Computed values

Formula & Space group & System & Functional & Result & observed \\
\hline
orthorhombic Na$_3$FeO$_4$ & Pmn2$_1$, no. 31 & ε$_{biax}$ = +1.6% in the (001) plane & LDA & lattice parameter a 8.956 angstrom; b-axis lattice constant 4.718 angstrom; unit cell dimension c 4.578 angstrom; density ρ 3.241 g/cm3; mean NN distance 1.924 angstrom; d$_{min}$(O–first shell) 1.686 angstrom & - \\
orthorhombic W$_2$Co$_2$CuAl$_3$ & Pmmm, no. 47 & - & PBE & lattice parameter a 3.640 angstrom; b-axis lattice constant 4.002 angstrom; unit cell dimension c 7.390 angstrom; density ρ 9.718 g/cm3; mean NN distance 2.573 angstrom; d$_{min}$(W–first shell) 2.564 angstrom & - \\
tetragonal Fe & I4/mmm, no. 139 & - & PBE & lattice parameter a 2.431 angstrom; unit cell dimension c 3.702 angstrom; density ρ 8.481 g/cm3; mean NN distance 2.431 angstrom; d$_{min}$(Fe–first shell) 2.431 angstrom; longest Fe bond length in the first coordination shell 2.526 angstrom & Fe (α, Im-3m): density = 7.87 g/cm³ \\
orthorhombic TaNb$_2$CN$_2$ & Imm2, no. 44 & ε$_{biax}$ = +3% in the (001) plane & r2SCAN & lattice parameter a 3.212 angstrom; b-axis lattice constant 4.519 angstrom; unit cell dimension c 9.371 angstrom; density ρ 9.931 g/cm3; mean NN distance 2.204 angstrom; d$_{min}$(C–first shell) 2.144 angstrom & - \\
rhombohedral ordered Ga$_{0.5}$Al$_{0.5}$P & R3m, no. 160 & ε$_{biax}$ = -4.5% in the (0001) plane & PBE & lattice parameter a 3.709 angstrom; unit cell dimension c 19.82 angstrom; density ρ 3.347 g/cm3; mean NN distance 2.274 angstrom; d$_{min}$(P–first shell) 2.211 angstrom; longest P bond length in the first coordination shell 2.337 angstrom & - \\
hexagonal Ag$_3$Cu$_3$Sn$_2$ & P$\bar{6}$m2, no. 187 & [1$\bar{1}$00] axis strained uniaxially by -1.2% & r2SCAN & lattice parameter a 5.795 angstrom; unit cell dimension c 4.512 angstrom; density ρ 9.437 g/cm3; mean NN distance 2.792 angstrom; d$_{min}$(Sn–first shell) 2.833 angstrom; longest Sn bond length in the first coordination shell 2.933 angstrom & - \\
ScNi2Al10 & Cmcm & - & PBE & lattice parameter a 8.908 angstrom; b-axis lattice constant 9.982 angstrom; unit cell dimension c 9.077 angstrom & - \\
orthorhombic GaBNP & Pmn2$_1$, no. 31 & - & r2SCAN & lattice parameter a 3.195 angstrom; b-axis lattice constant 5.545 angstrom; unit cell dimension c 5.288 angstrom; density ρ 4.449 g/cm3; mean NN distance 1.772 angstrom & - \\
orthorhombic FeCoNi & Imm2, no. 44 & [010] axis strained uniaxially by +1% & PBEsol & lattice parameter a 2.434 angstrom; b-axis lattice constant 3.550 angstrom; unit cell dimension c 7.431 angstrom; density ρ 8.971 g/cm3; mean NN distance 2.434 angstrom; d$_{min}$(Fe–first shell) 2.434 angstrom & - \\
orthorhombic CoSb$_2$ & - & - & PBEsol & lattice parameter a 5.546 angstrom; b-axis lattice constant 6.329 angstrom; unit cell dimension c 3.346 angstrom; density ρ 8.552 g/cm3; mean NN distance 2.516 angstrom; minimum pair distance r$_{min}$ around Co sites 2.516 angstrom & CoSb2 (arsenopyrite, P21/c): density = 8.37 g/cm³ (298 K) \\
orthorhombic MoAg & Cmmm, no. 65 & ε$_{biax}$ = +1.6% in the (001) plane & PBEsol & lattice parameter a 3.780 angstrom; b-axis lattice constant 3.804 angstrom; unit cell dimension c 4.428 angstrom; density ρ 10.63 g/cm3; mean NN distance 2.681 angstrom; d$_{min}$(Ag–first shell) 2.681 angstrom & - \\
trigonal ordered Cd$_{0.5}$Zn$_{0.5}$O & P3m1, no. 156 & ε$_{biax}$ = -1.5% in the (0001) plane & PBEsol & lattice parameter a 3.329 angstrom; unit cell dimension c 5.718 angstrom; density ρ 6.349 g/cm3; mean NN distance 2.010 angstrom; d$_{min}$(O–first shell) 1.932 angstrom; longest O bond length in the first coordination shell 2.186 angstrom & - \\
rhombohedral Sr$_3$MnFeO$_6$ & R$\bar{3}$c, no. 167 & - & PBE+U & lattice parameter a 9.719 angstrom; unit cell dimension c 10.97 angstrom & - \\
GeSi2O6 & C2 & -1% uniaxial strain along [100] & PBE & lattice parameter a 8.714 angstrom; b-axis lattice constant 5.009 angstrom; unit cell dimension c 5.599 angstrom; density ρ 3.055 g/cm3; mean NN distance 1.656 angstrom; d$_{min}$(O–first shell) 1.638 angstrom & - \\
rhombohedral BeMg$_3$Hg$_3$S$_7$ & R3m, no. 160 & ε$_{biax}$ = +1% in the (0001) plane & LDA & lattice parameter a 3.985 angstrom; unit cell dimension c 67.92 angstrom; density ρ 4.843 g/cm3; mean NN distance 2.381 angstrom; d$_{min}$(S–first shell) 2.055 angstrom; longest S bond length in the first coordination shell 2.510 angstrom & - \\
trigonal TaSiC$_2$ & P3m1, no. 156 & - & LDA & lattice parameter a 3.183 angstrom; unit cell dimension c 16.39 angstrom; density ρ 8.076 g/cm3; mean NN distance 1.949 angstrom; d$_{min}$(Ta–first shell) 2.024 angstrom; longest Ta bond length in the first coordination shell 2.139 angstrom & - \\
trigonal Fe$_2$PdNi & P3m1, no. 156 & - & PBEsol & lattice parameter a 2.584 angstrom; unit cell dimension c 8.389 angstrom; density ρ 9.478 g/cm3; mean NN distance 2.512 angstrom & - \\
tetragonal PbHfO$_3$ & P4mm, no. 99 & [001] axis strained uniaxially by +0.8% & PBEsol & lattice parameter a 4.086 angstrom; unit cell dimension c 4.213 angstrom; density ρ 10.24 g/cm3; mean NN distance 2.129 angstrom; d$_{min}$(O–first shell) 1.977 angstrom; longest O bond length in the first coordination shell 2.235 angstrom & - \\
trigonal TiSn$_2$S$_3$Se$_3$ & P3m1, no. 156 & [1$\bar{1}$00] axis strained uniaxially by -2.4% & PBE+D3(BJ) & lattice parameter a 3.601 angstrom; unit cell dimension c 17.68 angstrom; density ρ 5.097 g/cm3; mean transverse normal strain 0.639 % & - \\
rhombohedral BVC$_2$ & R3m, no. 160 & - & PBE & lattice parameter a 2.927 angstrom; unit cell dimension c 14.53 angstrom; density ρ 3.962 g/cm3; mean NN distance 1.740 angstrom & - \\
monoclinic Hf$_5$Nb$_3$N$_8$ & P2/m, no. 10 & - & PBE & lattice parameter a 6.427 angstrom; b-axis lattice constant 4.484 angstrom; unit cell dimension c 7.077 angstrom; density ρ 11.71 g/cm3; mean NN distance 2.215 angstrom; conventional unit cell angle β 116.8 degrees & - \\
SrPbCrNbO6 & F-43m & - & PBE & lattice parameter a 7.965 angstrom; density ρ 7.042 g/cm3; mean NN distance 2.153 angstrom; d$_{min}$(Pb–first shell) 2.816 angstrom; longest Pb bond length in the first coordination shell 2.816 angstrom & - \\
tetragonal ZnSnS$_2$ & P4mm, no. 99 & - & rev-vdW-DF2 & lattice parameter a 4.811 angstrom; unit cell dimension c 3.880 angstrom; density ρ 4.590 g/cm3; mean NN distance 2.504 angstrom & - \\
Mo2SSe2Te & P3m1 & - & PBE+D3(BJ) & lattice parameter a 3.293 angstrom; unit cell dimension c 12.80 angstrom; density ρ 7.042 g/cm3; mean NN distance 2.520 angstrom; d$_{min}$(S–first shell) 2.425 angstrom; longest S bond length in the first coordination shell 2.425 angstrom & - \\